First-principles data

| crystal | symmetry | case | functional | remark | Fermi contact term for ⁶⁹Ga [MHz] | dipolar hyperfine coupling T(⁶⁹Ga) (A∥ = A_iso + 2T) [MHz] |
|---|---|---|---|---|---|---|
| wurtzite GaN | P63mc | Mn on Ga's site next to P on N's site, charge 0, spin 2, about C3v symmetry, nucleus: Ga with 4 N at 1.93 to 1.98 Å, 2.86 Å from the atom with the most spin, mean of 3 alike | HSE06 | the isotropic part lacks core polarization | 6.02 | 0.68 |